DFT results

crystal	symmetry	method	remark	result	experiment
Ga₂BP₃	P3m1, trigonal	PET-OMat-S (machine-learned potential)	-	Hill-averaged shear modulus GH 59.61 GPa; Young's modulus E in the Hill approximation 147.6 GPa; single-crystal elastic constant C11 168.6 GPa; single-crystal elastic constant C12 51.00 GPa; single-crystal elastic constant C13 47.67 GPa; single-crystal elastic constant C33 221.8 GPa	-
TiTaW₂ intermetallic	Imm2, orthorhombic	EAM (force field)	-	Hill-averaged shear modulus GH 97.41 GPa; Young's modulus E in the Hill approximation 252.5 GPa; Hill-averaged Poisson ratio 0.296; vL (polycrystal) 4.773 km/s; polycrystalline transverse sound velocity 2.568 km/s; Debye temperature (elastic) 333.5 K	-
V₃Mo₂Pd intermetallic	P4/mmm, tetragonal	PET-OMat-S (machine-learned potential)	-	Hill-averaged shear modulus GH 58.68 GPa; Young's modulus E in the Hill approximation 160.2 GPa; single-crystal elastic constant C11 311.1 GPa; single-crystal elastic constant C12 157.6 GPa; single-crystal elastic constant C13 135.5 GPa; single-crystal elastic constant C33 297.1 GPa	-
RbKAu2	Amm2	PBEsol	-	Hill-averaged shear modulus GH 8.49 GPa; Young's modulus E in the Hill approximation 22.01 GPa; Hill-averaged Poisson ratio 0.296; vL (polycrystal) 2.117 km/s; polycrystalline transverse sound velocity 1.141 km/s; Debye temperature (elastic) 118.2 K	-
lanthanum yttrium oxide (LaYO₃)	R3̄, rhombohedral	MACE-MPA-0 (machine-learned potential)	-	Hill-averaged shear modulus GH 47.29 GPa; Young's modulus E in the Hill approximation 125.0 GPa; single-crystal elastic constant C11 213.2 GPa; single-crystal elastic constant C12 111.2 GPa; single-crystal elastic constant C13 75.77 GPa; single-crystal elastic constant C33 137.9 GPa	-
Pt₂Ni₂Cu₃Ru intermetallic	I4mm, tetragonal	MACE-MPA-0 (machine-learned potential)	-	Hill-averaged shear modulus GH 75.48 GPa; Young's modulus E in the Hill approximation 199.8 GPa; highest phonon frequency at q = 0 for the cell used in the calculation 229.3 cm⁻¹; ΔE_mix vs. P4mm PtNiCu₂ and P4mm PtNiRu₂ 99.84 meV atom⁻¹; Hill-averaged Poisson ratio 0.324; vL (polycrystal) 4.758 km/s	-
lutetium copper strontium selenide (LuCuSrSe₃)	Cmcm, orthorhombic	PET-OMat-S (machine-learned potential)	-	Hill-averaged shear modulus GH 18.25 GPa; Young's modulus E in the Hill approximation 48.83 GPa; Hill-averaged Poisson ratio 0.338; vL (polycrystal) 3.386 km/s; polycrystalline transverse sound velocity 1.677 km/s; Debye temperature (elastic) 194.2 K	-
HfCo6Ga5	Cmmm	PET-OMat-S (machine-learned potential)	-	Hill-averaged shear modulus GH 45.78 GPa; Young's modulus E in the Hill approximation 125.7 GPa; Hill-averaged Poisson ratio 0.373; vL (polycrystal) 4.827 km/s; polycrystalline transverse sound velocity 2.173 km/s; Debye temperature (elastic) 313.8 K	-
titanium niobium germanide (TiNbGe)	P4/nmm, tetragonal	PET-OMat-S (machine-learned potential)	-	Hill-averaged shear modulus GH 69.92 GPa; Young's modulus E in the Hill approximation 182.0 GPa; single-crystal elastic constant C11 212.8 GPa; single-crystal elastic constant C12 143.7 GPa; single-crystal elastic constant C13 86.68 GPa; single-crystal elastic constant C33 316.2 GPa	-
Rb₃KZn₂SnPb	Pm, monoclinic	PET-OMat-S (machine-learned potential)	-	Hill-averaged shear modulus GH 6.83 GPa; Young's modulus E in the Hill approximation 17.15 GPa; highest phonon frequency at q = 0 for the cell used in the calculation 203.4 cm⁻¹; ΔE_mix vs. Pm Rb₃KZn₂Pb₂ and Pm Rb₃KZn₂Sn₂ 0.145 meV atom⁻¹; Hill-averaged Poisson ratio 0.256; vL (polycrystal) 2.333 km/s	-
Al3BAsP3	Cm	PET-MAD-S 1.6 (machine-learned potential)	-	Hill-averaged shear modulus GH 59.39 GPa; Young's modulus E in the Hill approximation 145.9 GPa; highest phonon frequency at q = 0 for the cell used in the calculation 644.4 cm⁻¹; ΔE_mix vs. Cm Al₃BAs₄ and Cm Al₃BP₄ -23.70 meV atom⁻¹; Hill-averaged Poisson ratio 0.228; Vickers hardness predicted by an empirical model 8.968 GPa	-
AgAlSiTe2Se2	C2	HSE06	-	Hill-averaged shear modulus GH 18.30 GPa; Young's modulus E in the Hill approximation 45.91 GPa; ΔE_mix vs. I4̄ AgAlSiTe₄ and I4̄ AgAlSiSe₄ 11.52 meV atom⁻¹; Hill-averaged Poisson ratio 0.255; vL (polycrystal) 3.377 km/s; polycrystalline transverse sound velocity 1.938 km/s	-
CaNiPd₃Ga₆ intermetallic	P6̄m2, hexagonal	r2SCAN	doubtful	Hill-averaged shear modulus GH 30.29 GPa; Young's modulus E in the Hill approximation 83.48 GPa; Hill-averaged Poisson ratio 0.378; vL (polycrystal) 4.462 km/s; polycrystalline transverse sound velocity 1.977 km/s; Debye temperature (elastic) 262.1 K	-
zirconium dioxide (ZrO₂)	Pbcn, orthorhombic	rigid-ion Morse (force field)	-	Hill-averaged shear modulus GH 108.6 GPa; Young's modulus E in the Hill approximation 284.2 GPa; Hill-averaged Poisson ratio 0.308; vL (polycrystal) 8.517 km/s; polycrystalline transverse sound velocity 4.485 km/s; Debye temperature (elastic) 641.1 K	ZrO2 (monoclinic, P21/c): shear modulus = 97 GPa (polycrystal, extrapolated to zero porosity); ZrO2 (phase not stated): Young's modulus = 210 GPa (ceramic), Poisson's ratio = 0.31 (298 K), longitudinal speed of sound = 7020 m/s (ceramic, sample density 5.70 g/cm3), transverse speed of sound = 3660 m/s (ceramic, sample density 5.70 g/cm3)
ZnHgSeTe	C2, monoclinic	Stillinger-Weber (force field)	-	Hill-averaged shear modulus GH 21.36 GPa; Young's modulus E in the Hill approximation 56.88 GPa; highest phonon frequency at q = 0 for the cell used in the calculation 300.1 cm⁻¹; ΔE_mix vs. I4̄2m Hg₂SeTe and I4̄2m Zn₂SeTe 7.333 meV atom⁻¹; Hill-averaged Poisson ratio 0.332; vL (polycrystal) 3.482 km/s	-
Ag6ZnGa5	C2/m	PET-OMAD-S (machine-learned potential)	-	Hill-averaged shear modulus GH 19.88 GPa; Young's modulus E in the Hill approximation 55.57 GPa; Hill-averaged Poisson ratio 0.398; vL (polycrystal) 3.598 km/s; polycrystalline transverse sound velocity 1.483 km/s; Debye temperature (elastic) 197.3 K	-